DFT results

H_fcc/Ru(0001) at θ_H = 1, C atom (in C3H2CoNO4; bonded to O and Co; one of 3 alike) of reacted Co(CO)3(NO) (turned into C3HCoNO4 (with H from the slab, on H and Ru)), coverage 0.99 per nm²
functional: r²SCAN ΔSCF on r²SCAN+rVV10 geometries
remark: its lab check passed, but had no case like this; other products may be lower
C 1s core-level binding energy relative to EF (calibrated against one experimental peak): 286.47 eV

bare Al(111), C atom (in C2H5; bonded to 2 H and C, and to Al of the surface) of reacted ZnEt2 (split into C2H5Zn (on Al) and C2H5 (on Al)), coverage 0.91 per nm²
functional: RPBE ΔSCF on r²SCAN+rVV10 geometries
remark: its lab check passed, but had no case like this; other products may be lower
C 1s core-level binding energy relative to EF (calibrated against one experimental peak): 283.19 eV

gaseous benzenethiol (PhSH), C atom (bonded to H and 2 C; C-C 1.39 to 1.40 Å; one of 2 alike), isolated molecule
functional: r²SCAN ΔSCF on r²SCAN+rVV10 geometries
binding energy Eb of the carbon 1s level with respect to the vacuum level on a scale anchored to one measured peak: 290.24 eV
C 1s CLS relative to C coordinated to 4 H in an isolated CH₄ molecule: -0.60 eV
initial-state contribution to the C 1s core-level shift relative to C bonded to 4 H in gas-phase CH₄: 0.93 eV
final-state component ΔE_final of the C 1s shift from C bonded to 4 H in CH₄ gas: -1.53 eV

pristine (010) facet of Pnma NiSi (smallest lattice constant b), C atom (bonded to 3 F and C; one of 2 alike) of intact adsorbed hexafluoroacetylacetone (enol), coverage 0.89 per nm²
functional: PBEsol ΔSCF on r²SCAN+rVV10 geometries
remark: its lab check passed, but had no case like this; the thin slab distorts; the surface is metastable, as it has a lower form
C 1s core-level binding energy relative to EF (calibrated against one experimental peak): 291.64 eV

hydroxylated (-111) surface of monoclinic HfO₂ with 2.3 terminal and 2.3 bridging OH groups per nm², C atom (in C4H12NSi; bonded to 3 H and N; one of 2 alike) of the adsorbed product of the step O-H* + SiMe2(NMe2)2 → O-SiMe2(NMe2)* + HNMe2, coverage 0.76 per nm²
functional: PBEsol ΔSCF on r²SCAN+rVV10 geometries
remark: its lab check passed, but had no case like this; the product may have lower forms
C 1s XPS binding energy referred to the vacuum level of the surface before adsorption and calibrated to a single measured peak: 290.43 eV

bare Cu(111), C atom (in C2H5Zn; bonded to 3 H and C) of reacted ZnEt2 (split into C2H5Zn (on Cu) and C2H5 (on Cu)), coverage 0.67 per nm²
functional: r²SCAN ΔSCF on r²SCAN+rVV10 geometries
remark: its lab check passed, but had no case like this; other products may be lower
C 1s core-level binding energy relative to EF (calibrated against one experimental peak): 284.31 eV

α-cristobalite SiO2(101) with 4.9 single silanols per nm², C atom (in C10H26HfN3; bonded to 2 H, N and C; one of 5 alike) of the adsorbed product of the step O-Hf(NEt2)3* → O-Hf(NHEt)(NEt2)2* + CH2=CH2 (earlier: Hf(NEt2)4 binds at O-H and loses NEt2 as HNEt2), coverage 0.61 per nm²
functional: HSE06 ΔSCF on r²SCAN+rVV10 geometries
remark: its lab check passed, but had no case like this; the product may have lower forms
C 1s XPS binding energy referred to the vacuum level of the surface before adsorption and calibrated to a single measured peak: 290.77 eV

Si(100)-(2×1) with the dangling bond of every dimer atom saturated by one H, C atom (in C13H17HfO; bonded to 3 H and C; 3.8 Å above the adsorbate-free surface's top heavy atom) of the adsorbed product of the step Si-H* + Hf(MeCp)2Me(OMe) → Si-Hf(MeCp)2(OMe)* + CH4, coverage 0.85 per nm²
functional: PBEsol ΔSCF on r²SCAN+rVV10 geometries
remark: its lab check passed, but had no case like this; the product may have lower forms
C 1s XPS binding energy referred to the vacuum level of the surface before adsorption and calibrated to a single measured peak: 290.09 eV

amorphous Si3N4 with 4.3 NH2 and 4.3 NH per nm², C atom (in C9H10O2Ru; bonded to 3 H and C) of reacted RuCpEt(CO)2 (inserted into a surface Si-N bond), coverage 0.86 per nm²
functional: PBEsol ΔSCF on r²SCAN+rVV10 geometries
remark: its lab check passed, but had no case like this; one small patch, and a learned potential made the glass; the surface is metastable, as it has a lower form; other products may be lower
C 1s XPS binding energy referred to the vacuum level of the surface before adsorption and calibrated to a single measured peak: 288.32 eV

amorphous HfO₂ capacitor with Ti₃AlC(001) electrodes, C atom (bonded to 5 Ti at 2.06 to 2.10 Å and 1 Al at 2.07 Å; bonded to the added Al; 1.9 Å into the electrode from the electrode's outer plane) at Al on Ti's site (in the electrode's outer plane) in a stack
functional: PBEsol ΔSCF on r²SCAN geometries
remark: atoms' shifts narrowly missed their lab check; one small model of the interface; the stack's own moments are left out
C 1s core-level binding energy referenced to EF and calibrated against one experimental peak: 282.50 eV
C 1s XPS peak shift on the binding-energy scale, measured from the mean position inside the defect-free electrode: 0.05 eV
initial-state part of ΔEB(C 1s) w.r.t. the mean EB of interior electrode sites with the defect absent: 0.07 eV
core-hole relaxation part of the C 1s chemical shift with respect to the average line inside the electrode in the pristine structure: -0.02 eV

Mo(110), with half a layer of O in threefold hollows (2×1), C atom (bonded to 3 H and C) of intact adsorbed butanal, coverage 0.89 per nm²
functional: r²SCAN ΔSCF on r²SCAN+rVV10 geometries
remark: its lab check passed, but had no case like this; the hole is probably overscreened in this small cell
C 1s core-level binding energy relative to EF (calibrated against one experimental peak): 284.60 eV

a-InGaZnO₄ (6.9 OH/nm²), C atom (bonded to 3 H and N; C-N 1.46 Å) of intact adsorbed ZrCp(NMe2)3, coverage 0.86 per nm²
functional: r²SCAN ΔSCF on r²SCAN+rVV10 geometries
remark: its lab check passed, but had no case like this; one small patch, and a learned potential made the glass; the surface is metastable, as it has a lower form; at best metastable, as a reacted form is lower
C 1s XPS binding energy referred to the vacuum level of the surface before adsorption and calibrated to a single measured peak: 289.56 eV

uncovered (110) face of tungsten, C atom (in C6H5S; bonded to H and 2 C, and to 2 W of the surface) of reacted PhSH (split into C6H5S (on W) and H (on W)), coverage 0.88 per nm²
functional: RPBE ΔSCF on r²SCAN+rVV10 geometries
remark: its lab check passed, but had no case like this; other products may be lower
C 1s core-level binding energy relative to EF (calibrated against one experimental peak): 284.65 eV

gaseous propionic acid (EtCOOH), C atom (bonded to 2 O and C), isolated molecule
functional: PBEsol ΔSCF on r²SCAN+rVV10 geometries
binding energy Eb of the carbon 1s level with respect to the vacuum level on a scale anchored to one measured peak: 294.87 eV
C 1s CLS relative to C coordinated to 4 H in an isolated CH₄ molecule: 4.03 eV

bare Rh(111), C atom (in C2H5S; bonded to 2 H, C and S) of reacted EtSH (split into C2H5S (on Rh) and H (on Rh)), coverage 1.01 per nm²
functional: PBEsol ΔSCF on r²SCAN+rVV10 geometries
remark: its lab check passed, but had no case like this; other products may be lower
C 1s core-level binding energy relative to EF (calibrated against one experimental peak): 284.92 eV

distorted cubic TaN(100) without adsorbates, C atom (bonded to H and 2 C, and to Ta of the surface) of intact adsorbed hexafluoroacetylacetone (enol), coverage 0.65 per nm²
functional: PBEsol ΔSCF on r²SCAN+rVV10 geometries
remark: its lab check passed, but had no case like this; the thin slab distorts; the surface is metastable, as it has a lower form; the slab is probably too thin, so it may be 0.4 eV off
C 1s core-level binding energy relative to EF (calibrated against one experimental peak): 284.97 eV

bare (10-10) face of AlN, C atom (in C5H7O2; bonded to 3 H and C; C-C 1.53 Å) of reacted acetylacetone (enol) (split into C5H7O2 (on Al and N) and H (on N)), coverage 1.08 per nm²
functional: r²SCAN ΔSCF on r²SCAN+rVV10 geometries
remark: its lab check passed, but had no case like this; other products may be lower
C 1s XPS binding energy referred to the vacuum level of the surface before adsorption and calibrated to a single measured peak: 288.68 eV

bare, unpassivated (0001) surface of the α polymorph of Al₂O₃, C atom (in C3H8N; bonded to 2 H, N and C) of the adsorbed product of the step Hf(NEtMe)4 → Hf(NEtMe)3* + NEtMe*, coverage 0.73 per nm²
functional: HSE06 ΔSCF on r²SCAN+rVV10 geometries
remark: its lab check passed, but had no case like this; the product may have lower forms
C 1s XPS binding energy referred to the vacuum level of the surface before adsorption and calibrated to a single measured peak: 289.54 eV

bare (110) face of InP, C atom (bonded to 2 H, C and S) of intact adsorbed EtSH, coverage 0.68 per nm²
functional: PBEsol ΔSCF on r²SCAN+rVV10 geometries
remark: its lab check passed, but had no case like this
C 1s XPS binding energy referred to the vacuum level of the surface before adsorption and calibrated to a single measured peak: 290.70 eV

bare (110) face of NiAl, C atom (bonded to H, N and 2 C; one of 2 alike) of intact adsorbed SiH3(NiPr2), coverage 1.08 per nm²
functional: r²SCAN ΔSCF on r²SCAN+rVV10 geometries
remark: its lab check passed, but had no case like this; partly dissociated, with a bond stretched by over 18%; the hole is probably overscreened in this small cell
C 1s core-level binding energy relative to EF (calibrated against one experimental peak): 285.70 eV

uncovered (0001) face of cobalt, C atom (bonded to 3 H and Si; one of 3 alike) of intact adsorbed SiMe3Cl, coverage 1.19 per nm²
functional: RPBE ΔSCF on r²SCAN+rVV10 geometries
remark: its lab check passed, but had no case like this; at best metastable, as a reacted form is lower; the hole is probably overscreened in this small cell
C 1s core-level binding energy relative to EF (calibrated against one experimental peak): 284.43 eV

gaseous methanol (MeOH), C atom (bonded to 3 H and O), isolated molecule
functional: RPBE ΔSCF on r²SCAN+rVV10 geometries
binding energy Eb of the carbon 1s level with respect to the vacuum level on a scale anchored to one measured peak: 292.44 eV
C 1s CLS relative to C coordinated to 4 H in an isolated CH₄ molecule: 1.59 eV

clean hexagonal La₂O₃(0001), C atom (in C2H6N; bonded to 3 H and N, and to La of the surface; C-N 1.47 Å, C-surface La 3.06 Å) of the adsorbed product of the step Hf(NMe2)4 → Hf(NMe2)3* + NMe2*, coverage 0.83 per nm²
functional: HSE06 ΔSCF on r²SCAN+rVV10 geometries
remark: its lab check passed, but had no case like this; the product may have lower forms; a little less sure, as it converged slowly
C 1s XPS binding energy referred to the vacuum level of the surface before adsorption and calibrated to a single measured peak: 289.87 eV

gaseous carbon dioxide (CO2), C atom (bonded to 2 O), isolated molecule
functional: RPBE ΔSCF on r²SCAN+rVV10 geometries
binding energy Eb of the carbon 1s level with respect to the vacuum level on a scale anchored to one measured peak: 297.16 eV
C 1s CLS relative to C coordinated to 4 H in an isolated CH₄ molecule: 6.32 eV

CoSi₂(111) without adsorbates, its outer trilayer consisting of one Co plane between two Si planes, C atom (bonded to 3 H and N; one of 6 alike) of intact adsorbed HfCp(NMe2)3, coverage 0.91 per nm²
functional: PBEsol ΔSCF on r²SCAN+rVV10 geometries
remark: its lab check passed, but had no case like this
C 1s core-level binding energy relative to EF (calibrated against one experimental peak): 285.45 eV

clean C54-TiSi₂(001), C atom (bonded to 3 H and Si, and to Ti of the surface; one of 2 alike) of intact adsorbed SiMe3(NHSiMe3), coverage 0.64 per nm²
functional: PBEsol ΔSCF on r²SCAN+rVV10 geometries
remark: its lab check passed, but had no case like this; the thin slab distorts; the surface is metastable, as it has a lower form; a bond of the surface opens
C 1s core-level binding energy relative to EF (calibrated against one experimental peak): 284.63 eV

bare (110) face of RuAl, C atom (in CH3; bonded to 3 H, and to Al and 2 Ru of the surface) of reacted Pt(MeCp)Me3 (split into C8H12Pt (on Al and Ru), CH3 (on Al and Ru) and H (on Ru)), coverage 1.00 per nm²
functional: RPBE ΔSCF on r²SCAN+rVV10 geometries
remark: its lab check passed, but had no case like this; other products may be lower
C 1s core-level binding energy relative to EF (calibrated against one experimental peak): 284.19 eV